Simulation summary

Crystal	Space group	Theory	Remark	ΔH<sub>mix</sub> relative to Cd<sub>3</sub>SSeTe (Imm2) and Hg<sub>3</sub>SSeTe (Imm2) [meV/atom]
Hg<sub>5</sub>CdS<sub>2</sub>Se<sub>2</sub>Te<sub>2</sub>	C2, monoclinic	DFT (LDA)	doubtful: it includes the strain energy of another functional's geometry	-6.946